Formula & Space group & Theory & Result & measured \\
\hline
TlBa2NbO6 & I4/m, tetragonal & r²SCAN shifted to the HSE06 gap & refractive index at long wavelengths 2.16; electronic permittivity 4.68; refractive index at 589 nm 2.23; birefringence at long wavelengths 0.009; birefringence at 589 nm 0.009; Abbe number 24 & - \\
Mg2Ru5SiP2 & P4/mbm, tetragonal & r2SCAN & field gradient Vzz (P) 1.19 ×10²¹ V/m²; field gradient's asymmetry (P) 0.59 & - \\
KAlH2 & Cmcm & r2SCAN & electron mass (along c) 0.12 m_e; electron mass (along a) 0.76 m_e; electron mass (along b) 1.6 m_e & - \\
Na3LiCrSbO6 & C2, monoclinic & r²SCAN+U & energy of formation -2.09 eV per atom & - \\
Y5Pd4Ga & P4/mmm, tetragonal & r2SCAN & electrons per atom (filled shells, Ga 4p) 2.3; band centre from the Fermi level (filled shells, Ga 4p) -1.95 eV & - \\
Ba2InAsSe5 & Cmc2_1, orthorhombic & HSE06 & theoretical band gap 1.66 eV & - \\
YVO3 & P63cm & r²SCAN+U & energy above hull 112 meV/atom; density 4.95 g/cm³ & - \\
Ruddlesden–Popper Li2SrNb2O7 & Cmcm, orthorhombic & r2SCAN & field gradient Vzz (Li) 0.123 ×10²¹ V/m²; field gradient's asymmetry (Li) 0.79; quadrupole coupling size (Li) 0.119 MHz; highest NQR line (Li) 0.065 MHz; field gradient Vzz (Sr) -2.92 ×10²¹ V/m²; field gradient's asymmetry (Sr) 0.58 & - \\
Ni2Pt3Cu & P4/mmm, tetragonal & r2SCAN & states at the Fermi level per eV per atom of its element (Ni 3d) 1.18; states at the Fermi level per eV per atom of its element (Pt 5d) 0.56; states at the Fermi level per eV per atom of its element (Cu 3d) 0.27 & - \\
Ti2CuIn & I4/mmm & r2SCAN & log moment slope with log volume 1.44; hydrostatic bulk modulus 117 GPa & - \\
K2MoBr4F2 & Fmmm, orthorhombic & r²SCAN+U+rVV10 & electrons per atom (filled shells, K 3p) 6.0; band centre from the valence band top (filled shells, K 3p) -12.38 eV; electrons per atom (filled shells, Mo 4d) 3.9; band centre from the valence band top (filled shells, Mo 4d) -3.35 eV; electrons per atom (filled shells, Br 4p) 5.5; band centre from the valence band top (filled shells, Br 4p) -1.80 eV & - \\
Ca5Rh3 & P6_3/mcm, hexagonal & r2SCAN & wavelength (dip in reflectance) 430 nm; reflectance (dip in reflectance) 45 % & - \\
Cs3NaZn2Sn2 & Pm & r2SCAN & electrons per atom (filled shells, Cs 5p) 6.0; band centre from the valence band top (filled shells, Cs 5p) -10.10 eV; electrons per atom (filled shells, Zn 3d) 10; band centre from the valence band top (filled shells, Zn 3d) -7.17 eV; electrons per atom (filled shells, Sn 5s) 1.7; band centre from the valence band top (filled shells, Sn 5s) -6.46 eV & - \\
Tl2CdSnS4 & I-42m, tetragonal & r²SCAN+rVV10 & bulk modulus 34 GPa & - \\
Tl3Pu2TiTe6 & C2/m, monoclinic & r²SCAN+rVV10 & field gradient Vzz (Ti) 5.95 ×10²¹ V/m²; field gradient's asymmetry (Ti) 0.41; quadrupole coupling size (Ti) 35.5 MHz; highest NQR line (Ti) 7.48 MHz & - \\
HfPdZn & Cmcm, orthorhombic & r2SCAN & states at the Fermi level per eV per atom of its element (Hf 5d) 0.86; states at the Fermi level per eV per atom of its element (Pd 4d) 0.14; states at the Fermi level per eV per atom of its element (Zn 3d) 0.010 & - \\
Ni4Rh4Zn & I4/mmm, tetragonal & r2SCAN & states at the Fermi level 0.73 per eV per atom & - \\
scheelite-type lead tungsten oxide & I4_1/a, tetragonal & r²SCAN shifted to the HSE06 gap & refractive index at long wavelengths 2.17; electronic permittivity 4.69; refractive index at 589 nm 2.23; birefringence at long wavelengths 0.058; birefringence at 589 nm 0.071; Abbe number 25 & refractive index 2.3 (single crystal), electronic permittivity 4.3 (single crystal, in the basal plane, 293 K, infrared reflectivity oscillator fit), size of the birefringence 0.08 (stolzite, at 589 nm) \\
TlCuSe & P4/nmm & r²SCAN+rVV10 & bulk over shear modulus 4.79; longitudinal sound speed 2.29 km/s; transverse sound speed 0.93 km/s; mean sound speed 1.05 km/s; Debye temperature 111 K; minimum lattice thermal conductivity 0.29 W/(m K) & - \\
Na2In2TeS3 & C2, monoclinic & r²SCAN+rVV10 shifted to the HSE06 gap & refractive index at 589 nm (at 3° from a) 2.29; refractive index at 589 nm (along b) 2.39; refractive index at 589 nm (nearly perpendicular to the ab plane) 2.41 & - \\
HoMnO3 & Pnma & r²SCAN+U & electron mass (along b) 0.74 m_e; electron mass (along c) 3.3 m_e; electron mass (along a) 3.6 m_e & - \\
TiGeVO6 & P4_2nm, tetragonal & r²SCAN+U & distance to the next valence band of its spin 0.38 eV & - \\
Rb3V2Cl2F5 & I4/mmm, tetragonal & r²SCAN+U & electron mass (in the ab plane) 1.7 m_e; electron mass (along c) 8.9 m_e & - \\
Nb6VSn & Pm-3, cubic & r2SCAN & mean Bader basin volume (Nb) 17.8 Å³; mean Bader basin volume (V) 14.2 Å³; mean Bader basin volume (Sn) 22.5 Å³ & - \\